Ra<sub>2</sub>ZnF<sub>6</sub> in I4/mmm
functional: r²SCAN
mean atoms-in-molecules (AIM) basin volume for Ra: 26.3 Å^3
mean atoms-in-molecules (AIM) basin volume for Zn: 8.5 Å^3
mean atoms-in-molecules (AIM) basin volume for F: 13.8 Å^3

Ba<sub>3</sub>Sr<sub>6</sub>Ag in P2<sub>1</sub>/m
functional: r²SCAN
mean atoms-in-molecules (AIM) basin volume for Ba: 61.1 Å^3
mean atoms-in-molecules (AIM) basin volume for Sr: 50.5 Å^3
mean atoms-in-molecules (AIM) basin volume for Ag: 54.3 Å^3

Sc<sub>2</sub>HfAg in P4/mmm
functional: r²SCAN
mean atoms-in-molecules (AIM) basin volume for Sc: 13.4 Å^3
mean atoms-in-molecules (AIM) basin volume for Hf: 31.9 Å^3
mean atoms-in-molecules (AIM) basin volume for Ag: 27.4 Å^3

Sc<sub>2</sub>NiPt<sub>3</sub>Ga<sub>2</sub> in P3m1
functional: r²SCAN
mean atoms-in-molecules (AIM) basin volume for Sc: 10.4 Å^3
mean atoms-in-molecules (AIM) basin volume for Ni: 14.5 Å^3
mean atoms-in-molecules (AIM) basin volume for Pt: 22.8 Å^3
mean atoms-in-molecules (AIM) basin volume for Ga: 13.8 Å^3

LiNb<sub>8</sub>O<sub>14</sub> in Pbam
functional: r²SCAN
mean atoms-in-molecules (AIM) basin volume for Li: 5.0 Å^3
mean atoms-in-molecules (AIM) basin volume for Nb: 11.1 Å^3
mean atoms-in-molecules (AIM) basin volume for O: 13.3 Å^3

Ba2Sr8Mg in C2/m
functional: r²SCAN
mean atoms-in-molecules (AIM) basin volume for Ba: 47.7 Å^3
mean atoms-in-molecules (AIM) basin volume for Sr: 53.6 Å^3
mean atoms-in-molecules (AIM) basin volume for Mg: 73.8 Å^3

Mg<sub>8</sub>Au<sub>3</sub>Sn<sub>2</sub> in Cmmm
functional: r²SCAN
mean atoms-in-molecules (AIM) basin volume for Mg: 7.5 Å^3
mean atoms-in-molecules (AIM) basin volume for Au: 40.3 Å^3
mean atoms-in-molecules (AIM) basin volume for Sn: 54.5 Å^3

C8H20S2Si2 in P-1
functional: r2SCAN+rVV10
mean atoms-in-molecules (AIM) basin volume for Si: 4.6 Å^3
mean atoms-in-molecules (AIM) basin volume for C: 13.4 Å^3
mean atoms-in-molecules (AIM) basin volume for H: 7.0 Å^3
mean atoms-in-molecules (AIM) basin volume for S: 26.8 Å^3

Mn<sub>2</sub>P<sub>3</sub> in C2/m
functional: r²SCAN
mean atoms-in-molecules (AIM) basin volume for Mn: 9.6 Å^3
mean atoms-in-molecules (AIM) basin volume for P: 16.2 Å^3

CsCl-type LuRh
functional: r²SCAN
mean atoms-in-molecules (AIM) basin volume for Lu: 13.8 Å^3
mean atoms-in-molecules (AIM) basin volume for Rh: 23.3 Å^3

Mn2FeGa in Fm-3m
functional: r²SCAN
mean atoms-in-molecules (AIM) basin volume for Mn: 12.2 Å^3
mean atoms-in-molecules (AIM) basin volume for Fe: 13.5 Å^3
mean atoms-in-molecules (AIM) basin volume for Ga: 15.0 Å^3

C4H6CoO6 in P21/c
functional: r2SCAN+U+rVV10
mean atoms-in-molecules (AIM) basin volume for Co: 9.3 Å^3
mean atoms-in-molecules (AIM) basin volume for H: 4.2 Å^3
mean atoms-in-molecules (AIM) basin volume for C: 6.3 Å^3
mean atoms-in-molecules (AIM) basin volume for O: 14.7 Å^3